Relaxed structures from a DFT study of interstitial H near the interface of Hf0.5Zr0.5O2/SiO2 on Si(001)

They can include metastable forms and reference structures, such as a clean host or a free molecule. Learned potentials proposed many of the starting structures, and made any amorphous part.

A periodic cell (H9Hf34O260Si244Zr32, net moment 1 μB), relaxed in HSE06:
579
Lattice="10.8885 10.8885 0 -10.8885 10.8885 0 1.0861 -0.355 38.0228" pbc="T T T"
O -2.56 8.11 0.218
O -8.029 13.612 0.161
O 2.859 13.612 0.16
O -2.56 18.999 0.219
Si -1.419 9.264 0.271
Si -6.853 14.736 0.295
Si 4.035 14.736 0.295
Si -1.419 20.152 0.271
Si 1.601 1.724 0.424
Si 2.015 7.053 0.382
Si -6.774 9.39 0.44
Si 4.115 9.39 0.441
Si 1.601 12.613 0.424
Si 2.015 17.942 0.381
Si -3.676 6.97 0.505
Si -3.676 17.857 0.506
Si -1.704 3.571 0.628
Si -3.377 12.683 0.586
Si 7.512 12.682 0.587
Si -1.704 14.46 0.627
Si 0.251 8.147 1.554
Si -8.054 10.942 1.633
Si 2.834 10.943 1.632
Si 0.251 19.034 1.554
Si 3.032 5.458 1.726
Si -2.401 10.902 1.722
Si 8.488 10.901 1.724
Si -5.211 13.668 1.669
Si 5.676 13.668 1.669
Si 3.032 16.347 1.725
Si -2.571 5.384 1.812
Si -5.246 8.19 1.756
Si 5.643 8.189 1.757
Si -2.571 16.272 1.812
Si 0.109 2.758 1.862
Si 0.108 13.647 1.861
Si -1.095 6.794 3.004
Si -9.355 9.532 3.006
Si 1.533 9.534 3.006
Si -6.611 12.267 2.989
Si 4.276 12.267 2.988
Si -1.094 17.681 3.005
Si 1.566 4.156 3.076
Si -6.542 6.799 3.133
Si 4.347 6.798 3.134
Si -3.849 9.57 3.055
Si 7.04 9.569 3.057
Si 1.565 15.045 3.074
Si -1.099 1.29 3.2
Si -3.96 4.108 3.166
Si -1.1 12.179 3.198
Si -3.959 14.995 3.167
Si -2.535 2.708 4.441
Si 0.218 5.488 4.446
Si -7.971 8.19 4.392
Si -2.477 8.165 4.378
Si 2.917 8.19 4.391
Si -5.252 10.915 4.391
Si 5.635 10.915 4.391
Si -7.953 13.628 4.387
Si -2.534 13.595 4.443
Si 2.933 13.629 4.386
Si 0.219 16.376 4.448
Si -2.477 19.051 4.379
Si -5.241 5.467 4.543
Si -10.626 10.833 4.503
Si 0.261 10.836 4.502
Si -5.24 16.354 4.545
Si -1.153 4.092 5.776
Si 4.258 4.082 5.812
Si -3.827 6.836 5.809
Si 1.572 6.846 5.785
Si -6.597 9.543 5.767
Si -1.148 9.498 5.802
Si 4.289 9.544 5.766
Si -9.274 12.257 5.793
Si -3.902 12.252 5.787
Si 1.61 12.261 5.793
Si 6.986 12.254 5.784
Si -1.152 14.979 5.779
Si 4.255 14.971 5.81
Si -3.826 17.723 5.812
Si 1.573 17.733 5.786
Si -1.146 20.384 5.803
Si 0.218 2.726 7.13
Si 2.913 5.475 7.141
Si -5.222 8.193 7.144
Si 5.665 8.193 7.142
Si -2.521 10.887 7.121
Si 8.367 10.888 7.116
Si -5.245 13.618 7.149
Si 0.217 13.617 7.139
Si 5.641 13.619 7.146
Si 2.914 16.362 7.143
Si -2.492 5.45 7.169
Si 0.211 8.159 7.171
Si -7.927 10.905 7.17
Si 2.955 10.908 7.166
Si -2.491 16.336 7.172
Si 0.213 19.045 7.173
Si -1.166 1.363 8.475
Si -3.885 4.084 8.502
Si 1.563 4.113 8.488
Si -6.589 6.812 8.496
Si -1.141 6.808 8.542
Si 4.295 6.815 8.495
Si -9.311 9.528 8.506
Si -3.856 9.549 8.509
Si 1.573 9.532 8.505
Si 7.029 9.552 8.503
Si -6.564 12.267 8.537
Si -1.168 12.252 8.483
Si 4.317 12.27 8.53
Si -3.883 14.971 8.508
Si 1.564 15.005 8.497
Si -1.139 17.694 8.545
Si 2.954 2.786 9.838
Si 0.171 10.871 9.838
Si 11.062 10.871 9.831
Si 2.955 13.675 9.845
Si -5.237 5.449 9.867
Si 0.214 5.438 9.885
Si 5.649 5.45 9.863
Si -7.93 8.181 9.869
Si -2.518 8.18 9.886
Si 2.953 8.186 9.867
Si 8.37 8.185 9.876
Si -5.179 10.914 9.888
Si 5.694 10.915 9.876
Si -2.532 13.597 9.868
Si 8.356 13.598 9.854
Si 0.215 16.328 9.899
Si 1.565 1.381 11.077
Si 1.561 12.273 11.081
Si -1.198 4.086 11.199
Si -3.897 6.819 11.225
Si 1.587 6.818 11.216
Si 6.986 6.83 11.212
Si -6.526 9.536 11.207
Si 4.349 9.543 11.211
Si -1.197 14.97 11.214
Si 1.592 17.708 11.23
Si 4.312 4.11 11.27
Si -1.178 9.54 11.275
Si 9.71 9.542 11.265
Si -3.841 12.247 11.312
Si 7.037 12.249 11.284
Si 4.319 14.998 11.277
Si 0.178 2.656 12.438
Si -7.917 10.977 12.406
Si 2.955 10.987 12.422
Si 0.184 13.541 12.458
Si -2.545 5.466 12.577
Si 2.966 5.523 12.611
Si -5.2 8.182 12.643
Si 0.219 8.169 12.581
Si 5.682 8.188 12.635
Si -2.555 16.369 12.564
Si 2.971 16.403 12.623
Si 0.223 19.067 12.581
Si -2.534 10.844 12.735
Si 8.335 10.853 12.7
Si -5.216 13.625 12.655
Si 5.693 13.626 12.652
Si 1.534 4.047 13.711
Si -9.218 9.608 13.747
Si 1.68 9.579 13.721
Si 1.537 14.929 13.73
Si -1.156 6.817 13.935
Si -6.607 12.208 13.933
Si 4.3 12.215 13.919
Si 9.788 12.214 13.931
Si -1.164 17.716 13.927
Si 4.24 6.946 14.048
Si -1.077 12.215 13.963
Si 7.017 15.018 14.028
Si -3.906 15.051 14.001
Si -6.628 6.926 14.062
Si -3.879 9.475 14.168
Si 7.004 9.485 14.152
Si 2.624 2.524 15.073
Si 0.046 5.18 15.07
Si 2.658 13.407 15.075
Si 0.03 16.074 15.061
Si 0.565 0.19 15.165
Si -2.164 2.971 15.192
Si -7.606 8.784 15.224
Si 3.273 8.798 15.231
Si -5.787 10.409 15.236
Si 5.099 10.414 15.227
Si -2.213 13.89 15.152
Si -5.026 5.773 15.33
Si 5.839 5.791 15.322
Si -2.636 7.845 15.48
Si 8.238 7.855 15.471
O 1.565 1.4 15.602
O 1.697 12.189 15.579
O -1.076 14.983 15.648
O -1.047 4.083 15.671
O -3.812 6.762 15.787
O 7.055 6.78 15.774
Si 0.202 11.635 15.886
H 0.829 5.805 16.157
H 0.804 16.696 16.157
O 3.045 3.33 16.419
O 3.049 14.232 16.42
O 0.391 10.129 16.486
O 8.162 13.097 16.523
O -2.813 13.152 16.484
H -5.512 10.837 16.637
H 5.382 10.843 16.626
O 0.324 21.149 16.568
O 5.128 5.405 16.734
O 2.56 8.617 16.725
O 5.129 16.294 16.737
O 2.501 19.558 16.694
O -1.958 8.11 16.963
H -0.353 12.426 17.003
O -1.978 19.001 16.956
Si 1.337 9.324 17.539
Si 1.296 20.268 17.541
O 6.462 14.434 17.93
Si 2.573 3.4 17.963
O -0.862 5.927 18
Si -3.054 13.632 18.009
Si 7.853 13.614 18.023
Si 2.579 14.294 17.965
O -4.45 14.443 17.988
O -0.855 16.833 18.001
O 1.052 3.994 18.078
O 1.059 14.899 18.078
Si 5.31 15.543 18.145
Si 5.291 4.674 18.155
Si -1.081 7.518 18.205
O 0.374 8.226 18.231
Si -1.098 18.422 18.203
O 0.342 19.157 18.225
O -1.677 3.493 18.504
O -1.683 14.395 18.468
O 3.795 4.244 18.641
Si -0.399 4.509 18.648
O -8.236 12.813 18.591
O 2.635 12.811 18.579
O 3.818 15.111 18.646
Si -0.403 15.407 18.638
O -8.914 10.28 18.701
O 1.971 10.279 18.682
O -3.393 12.39 18.962
O 7.468 12.4 18.989
O -4.954 5.579 19.319
O 5.906 5.611 19.325
Si -8.83 11.665 19.54
Si 2.057 11.658 19.535
O -1.847 7.772 19.64
O -1.863 18.665 19.64
O 0.551 1.262 19.917
O 0.55 12.136 19.916
O -4.242 10.108 19.996
O 6.646 10.105 20.006
O -0.176 4.75 20.222
O -0.19 15.63 20.215
Si -3.367 11.463 20.272
Si 7.522 11.457 20.286
O -1.78 11.151 20.492
O 9.112 11.155 20.487
Si -4.515 5.221 20.838
Si -4.523 16.119 20.834
O -7.962 11.505 20.886
O 2.93 11.5 20.877
Si -0.509 1.038 21.089
O -3.068 4.582 21.121
Si -0.511 11.923 21.09
O -3.074 15.474 21.105
Si -1.677 8.016 21.239
Si -1.684 18.906 21.238
Hf -4.89 8.825 21.325
Hf 5.995 8.825 21.335
O -4.531 6.695 21.53
O 6.358 6.699 21.538
O -5.61 15.082 21.479
O 5.282 15.076 21.48
O -0.506 8.972 21.618
O -0.507 19.856 21.615
O 3.256 5.789 21.724
O -3.836 12.139 21.653
O 7.062 12.127 21.671
O 3.262 16.676 21.719
Zr -1.165 4.49 21.844
Zr -1.174 15.377 21.84
O -0.858 2.427 21.92
O -6.734 8.263 21.94
O 4.149 8.263 21.942
O -0.858 13.315 21.915
O -3.026 8.593 22.042
O 7.861 8.597 22.05
O -1.554 6.614 22.097
O -1.56 17.502 22.094
O 2.853 3.179 22.211
Si 3.891 4.397 22.245
O 1.558 7.717 22.205
O 2.856 14.065 22.204
Si 3.893 15.283 22.243
O 1.563 18.605 22.199
O 0.143 0.299 22.378
Si 3.023 7.213 22.431
O 0.143 11.189 22.38
Si 3.027 18.101 22.426
O -5.451 10.277 22.617
O 5.427 10.281 22.624
Hf -7.758 11.96 22.798
Hf 3.134 11.958 22.793
O 0.395 4.811 23.189
Zr 0.696 9.252 23.167
O 0.392 15.697 23.184
Zr 0.698 20.139 23.161
O -8.295 9.996 23.312
O 2.591 9.999 23.313
Zr -3.302 6.66 23.367
Zr -3.303 17.551 23.37
Hf -4.305 11.773 23.556
Hf 6.581 11.768 23.568
O -6.007 12.832 23.603
O 4.879 12.832 23.607
O 1.587 1.847 23.762
O 1.59 12.735 23.759
O 3.845 4.618 23.901
O -4.421 5.042 23.873
O 3.844 15.506 23.898
O -4.422 15.931 23.875
Hf -0.453 1.573 23.985
O -2.033 4.899 23.976
Hf -0.452 12.463 23.984
O -2.479 12.892 24.033
O 8.409 12.892 24.041
O -2.035 15.788 23.974
O 3.347 7.23 24.1
O -5.006 7.632 24.104
O 5.88 7.634 24.106
O 3.349 18.116 24.096
Hf 1.846 3.852 24.225
Zr -6.443 9.224 24.17
Zr 4.441 9.226 24.177
Hf 1.846 14.741 24.221
O 0.582 7.854 24.724
O 0.583 18.741 24.718
Zr -0.462 6.047 24.784
O -2.165 7.467 24.834
O -0.255 10.662 24.797
O 10.633 10.66 24.797
Zr -0.461 16.934 24.782
O -2.163 18.357 24.835
O -4.649 10.191 24.937
O 6.24 10.186 24.943
Hf 5.04 5.948 25.045
Hf 5.04 16.835 25.043
O -7.18 11.234 25.128
O 3.71 11.23 25.132
Zr -3.382 14.53 25.074
Zr 7.507 14.53 25.074
O 0.113 3.087 25.31
O 0.114 13.976 25.308
O 1.386 5.502 25.501
O 1.387 16.39 25.496
O -4.317 12.603 25.559
O 6.57 12.602 25.565
Zr -6.352 13.103 25.766
Zr 4.534 13.104 25.769
O 2.705 3.031 25.949
O 2.703 13.92 25.947
O -5.304 14.932 25.986
O 5.584 14.932 25.984
Hf 2.15 7.338 26.073
O -7.186 8.79 26.079
O 3.703 8.789 26.086
Hf 2.151 18.226 26.068
O -4.184 6.289 26.381
O 6.705 6.289 26.381
O 3.76 6.062 26.573
O -2.262 9.77 26.584
O 8.626 9.771 26.587
O 3.76 16.951 26.57
O -1.1 6.016 26.661
O -1.098 16.904 26.659
Hf -2.583 7.596 26.842
Hf 8.307 7.596 26.843
Hf -0.352 10.46 26.845
Hf 10.537 10.459 26.844
Zr -4.056 10.656 26.808
Zr 6.832 10.654 26.814
O 1.466 0.796 26.928
O 1.272 9.14 26.939
O 1.466 11.685 26.928
O 1.273 20.027 26.936
O -2.902 3.766 26.972
Zr -7.862 10.488 26.972
Zr 3.026 10.488 26.977
O -2.901 14.654 26.971
O -0.946 1.485 27.124
O -0.947 12.375 27.122
Hf 0.931 2.734 27.215
Hf 0.931 13.623 27.213
O -6.176 11.801 27.397
O 4.71 11.803 27.401
O -4.362 8.824 27.625
O 6.528 8.821 27.627
Zr -4.389 4.942 27.953
Zr -4.388 15.829 27.953
O 1.898 6.891 28.113
O -0.924 7.933 28.106
O 1.897 17.779 28.109
O -0.923 18.821 28.105
O -3.615 12.049 28.23
O 7.274 12.049 28.233
O -0.498 3.938 28.266
O -0.498 14.826 28.265
O 2.247 3.779 28.392
O 2.248 14.667 28.391
Hf -2.012 13.412 28.459
Hf 8.877 13.412 28.459
O -5.975 14.57 28.519
O 4.913 14.571 28.518
Zr 3.357 5.488 28.564
O -2.863 6.189 28.607
Zr 3.357 16.377 28.562
O -2.861 17.076 28.606
Hf -0.93 5.879 28.822
Hf -0.928 16.767 28.821
O -5.682 6.421 28.914
O 5.207 6.419 28.916
O -0.273 10.345 28.934
O 10.617 10.344 28.934
O -8.115 9.717 28.954
O 2.771 9.718 28.958
Zr 0.821 8.528 29.056
Zr 0.823 19.416 29.054
Zr -5.281 12.789 29.265
Zr 5.607 12.791 29.265
O 0.914 1.88 29.44
O 0.914 12.769 29.44
Hf -5.108 8.349 29.461
Hf 5.781 8.347 29.463
O -3.591 14.366 29.48
O 7.298 14.367 29.481
O -5.48 10.479 29.702
O 5.409 10.477 29.7
O -7.149 12.403 29.962
O 3.74 12.403 29.964
O 0.18 6.946 30.196
O 0.182 17.835 30.194
Hf 2.358 2.972 30.281
O -1.637 12.769 30.342
O 9.252 12.769 30.342
Hf 2.357 13.861 30.281
O 2.902 5.104 30.448
O 2.901 15.993 30.447
O -3.506 8.226 30.46
O 7.384 8.225 30.462
Hf -7.273 10.375 30.592
Hf 3.618 10.375 30.593
Zr -0.004 11.387 30.66
Zr 10.885 11.386 30.659
O -1.336 4.667 30.828
O -1.336 15.555 30.827
O -6.459 8.493 30.976
O 4.43 8.492 30.978
O 0.892 9.37 30.97
O 0.896 20.258 30.968
O -5.04 13.404 31.329
O 5.849 13.404 31.33
Zr -2.967 14.147 31.487
Zr 7.922 14.147 31.487
O 1.972 0.863 31.679
O 1.062 3.696 31.734
O 1.971 11.751 31.679
O 1.062 14.584 31.733
Si -0.301 4.508 32.047
Si -3.166 8.43 32.023
Si 7.724 8.429 32.024
Si -0.301 15.397 32.045
O 3.509 3.387 32.145
O 3.509 14.276 32.144
O -3.8 4.954 32.176
Hf 0.28 7.872 32.227
O -3.801 15.843 32.176
Hf 0.282 18.761 32.226
O 2.41 7.222 32.34
O -1.706 7.871 32.28
O 2.411 18.111 32.339
O -1.705 18.76 32.28
O -3.409 9.976 32.397
O 7.48 9.976 32.398
O -1 11.021 32.375
O 9.889 11.019 32.374
Zr 2.521 5.193 32.553
Si -6.055 13.498 32.601
Si 4.833 13.498 32.601
Zr 2.521 16.081 32.552
O 0.351 5.824 32.7
O -3.073 12.616 32.72
O 7.817 12.615 32.72
O 0.351 16.713 32.7
O -7.662 9.853 32.772
O 3.226 9.853 32.772
O -4.363 7.618 32.853
O 6.526 7.617 32.855
O 4.755 5.976 33.048
Hf -6.816 7.969 33.036
Hf 4.072 7.968 33.037
Si -2.472 11.157 33.017
Si 8.417 11.156 33.017
O -6.62 12.018 32.979
O 4.267 12.018 32.977
O 4.755 16.865 33.047
Si -8.129 11.375 33.072
Si 2.758 11.374 33.072
O -1.097 3.605 33.169
Si -4.489 5.969 33.192
Si 6.4 5.968 33.193
O -1.097 14.494 33.168
O -5.456 14.212 33.939
O 5.432 14.211 33.939
O 0.306 8.722 34.019
O 0.307 19.61 34.019
O 1.937 0.792 34.392
O 1.936 11.68 34.392
O 2.452 5.242 34.507
O 2.453 16.131 34.506
O -3.681 5.86 34.603
O -2.627 10.973 34.637
O 8.263 10.973 34.638
O -3.681 16.747 34.604
Si -0.885 3.447 34.825
Si -0.885 14.335 34.824
O 3.431 7.653 34.9
O 3.432 18.541 34.898
O 0.637 2.889 35.177
O 0.637 13.777 35.176
O -1.611 7.468 35.343
O -2.076 13.401 35.345
O 8.812 13.402 35.346
O -1.61 18.357 35.343
O 3.494 2.54 35.426
O -1.243 4.915 35.385
O 3.494 13.428 35.425
O -1.243 15.803 35.385
Si 1.968 1.952 35.534
Si 2.465 6.495 35.531
Si -0.122 8.151 35.455
Si 1.968 12.84 35.534
Si -5.771 13.692 35.467
Si 5.118 13.691 35.466
Si 2.465 17.383 35.53
Si -0.121 19.039 35.455
Si -2.387 6.068 35.573
O -4.675 12.477 35.608
O 6.214 12.477 35.608
Si -2.386 16.956 35.573
Si -3.065 12.148 35.654
Si 7.824 12.148 35.654
O 0.957 7.009 35.824
O 0.958 17.897 35.824
O -0.076 9.23 36.699
O -5.448 14.692 36.715
O 5.441 14.691 36.714
O -0.076 20.117 36.7
O 1.886 1.256 36.995
O 2.892 5.924 36.991
O 1.885 12.145 36.995
O 2.893 16.812 36.99
O -3.01 6.006 37.07
O -3.009 16.894 37.07
O -2.729 11.697 37.156
O 8.16 11.697 37.157
H -0.143 3.638 37.319
H -5.042 9.609 37.252
H 5.847 9.608 37.253
H -0.143 14.528 37.318
O -6.774 7.907 37.99
O 4.115 7.906 37.99
